Formula, Symmetry, Method, Result
Ba2BiInSe5, Cmc21, r2SCAN+rVV10, "rms displacement at 298 K (Ba, a) 0.096 Å; rms displacement at 298 K (Ba, b) 0.118 Å; rms displacement at 298 K (Ba, c) 0.118 Å; rms displacement at 298 K (Bi, a) 0.104 Å; rms displacement at 298 K (Bi, b) 0.109 Å; rms displacement at 298 K (Bi, c) 0.113 Å"
GeO₆Sc₂Zn, R3, r²SCAN, "rms displacement at 298 K (O, c) 0.078 Å; rms displacement at 298 K (O, perpendicular to c) 0.072 Å"
F₆FeNb, P-1, r2SCAN+U, "rms displacement at 298 K (Fe, a) 0.114 Å; rms displacement at 298 K (Fe, b) 0.112 Å; rms displacement at 298 K (Fe, c) 0.105 Å; rms displacement at 298 K (Nb, a) 0.106 Å; rms displacement at 298 K (Nb, b) 0.104 Å; rms displacement at 298 K (Nb, c) 0.096 Å"
NaAlP2S6, Fdd2, r²SCAN, "rms displacement at 298 K (Na, a) 0.167 Å; rms displacement at 298 K (Na, b) 0.164 Å; rms displacement at 298 K (Na, c) 0.157 Å; rms displacement at 298 K (Al, a) 0.125 Å; rms displacement at 298 K (Al, b) 0.109 Å; rms displacement at 298 K (Al, c) 0.098 Å"
MgGaAlTeSe3, P1, r2SCAN+rVV10, "rms displacement at 298 K (Mg, a) 0.121 Å; rms displacement at 298 K (Mg, b) 0.116 Å; rms displacement at 298 K (Mg, c) 0.126 Å; rms displacement at 298 K (Ga, a) 0.107 Å; rms displacement at 298 K (Ga, b) 0.107 Å; rms displacement at 298 K (Ga, c) 0.106 Å"